crystal; space group; case; observed; theory; work function Φ [eV]
GeSi5C2(11-20) surface; R3m, no. 160; thickness t = 8.2 Å; -; PBEsol; 4.64
niobium monohydride(001) surface; I4/mmm, no. 139; thickness t = 9.8 Å; -; PBEsol; 3.89
HfN; P63/mmc; (10-10) surface, 5.4 Å film; HfN (Fm-3m): work function = 3.7 eV; PBEsol; 3.91
Ti3NbCN3; Cm; (010) surface, 7.5 Å film; -; PBEsol; 3.39
PtNiSi2(100) surface; Pmn21, no. 31; thickness t = 3.5 Å; -; LDA; 4.89
ThCr2Si2-type BaRu2As2(101) surface; I4/mmm, no. 139; thickness t = 11.8 Å; -; PBEsol; 4.26
MgZnO2; Cmmm; (010) surface, 7.9 Å film; -; PBE+D3; 4.70
niobium diphosphide(100) surface; C2/m, no. 12; thickness t = 3.9 Å; -; PBE; 3.95
HfSnSe4; -; 2D sheet; -; PBE; 5.81
CrCo2Si(110) surface; Fm-3m, no. 225; thickness t = 5.9 Å; -; PBEsol; 4.80
LiAg2Cd(110) surface; Fm-3m, no. 225; thickness t = 4.6 Å; -; PBE+D3(BJ); 3.65
HfSnS2Se2; P2/m, no. 10; 2D sheet, 2 layers thick; -; PBE+D3(BJ); 5.91